Computed values

crystal & space group & case & theory & result \\
\hline
orthorhombic Li$_{2}$PdO$_{2}$ & #71 & - & r2SCAN+D3(BJ) & mean electronic relative permittivity 4.912 \\
GeSSe & - & atomically thin sheet, in-plane strain: +2%, biaxial & PW91 & lowest optical phonon at the zone centre (negative if imaginary) 124.7 cm⁻¹ \\